Calculated properties

| compound | space group | system | theory | remark | result |
|---|---|---|---|---|---|
| Cu<sub>8</sub>AsP<sub>7</sub>O<sub>28</sub> | P1, triclinic | - | DFT (r2SCAN) | - | average potential for lithium uptake down to 1.5 V 3.29 V; gravimetric Li capacity (1.5 V lower cut-off) 451 mAh/g; ΔV/V (Li half-cell, discharged to 1.5 V) 31 %; fraction of the capacity that full reduction of Cu could account for 76 % |
| FeMgF<sub>6</sub> | P4<sub>2</sub>nm, tetragonal | metal: Li, role: cathode, start: crystal | r2SCAN+U | the crystal is unstable | average potential for lithium uptake down to 1.5 V 3.81 V |
| Pa<sub>2</sub>CuO<sub>6</sub> | Cmce, orthorhombic | metal: Li, role: cathode | DFT (r2SCAN) | - | average potential for lithium uptake down to 1.5 V 2.70 V; gravimetric Li capacity (1.5 V lower cut-off) 86 mAh/g; ΔV/V (Li half-cell, discharged to 1.5 V) 17 % |
| K2NaVF6 | Fm-3m | - | r2SCAN+U | - | average potential for lithium uptake down to 1.5 V 1.61 V; gravimetric Li capacity (1.5 V lower cut-off) 302 mAh/g; ΔV/V (Li half-cell, discharged to 1.5 V) 12 % |
| Bi<sub>2</sub>B<sub>3</sub>O<sub>10</sub>P | P1, triclinic | - | DFT (r2SCAN) | - | average potential for lithium uptake down to 1.5 V 2.64 V; gravimetric Li capacity (1.5 V lower cut-off) 251 mAh/g; ΔV/V (Li half-cell, discharged to 1.5 V) 18 % |
| Cu<sub>6</sub>GdO<sub>8</sub>Cl | Fm-3m, cubic | - | DFT (r2SCAN) | - | average potential for lithium uptake down to 1.5 V 2.30 V; gravimetric Li capacity (1.5 V lower cut-off) 535 mAh/g; ΔV/V (Li half-cell, discharged to 1.5 V) 52 %; fraction of the capacity that full reduction of Cu could account for 100 % |
| O3-type sodium cobalt oxide | - | - | DFT (r2SCAN) | - | average potential for lithium uptake down to 1.5 V 1.55 V; gravimetric Li capacity (1.5 V lower cut-off) 588 mAh/g; ΔV/V (Li half-cell, discharged to 1.5 V) 80 % |
| Fe<sub>3</sub>P<sub>2</sub>O<sub>8</sub>Cl<sub>3</sub> | P-1, triclinic | - | r2SCAN+U | - | average potential for lithium uptake down to 1.5 V 2.71 V; gravimetric Li capacity (1.5 V lower cut-off) 520 mAh/g; ΔV/V (Li half-cell, discharged to 1.5 V) -16 %; fraction of the capacity that full reduction of Fe could account for 100 % |
| BiF3 | Pnma | - | DFT (r2SCAN) | - | average potential for lithium uptake down to 1.5 V 2.86 V; gravimetric Li capacity (1.5 V lower cut-off) 302 mAh/g; ΔV/V (Li half-cell, discharged to 1.5 V) 51 % |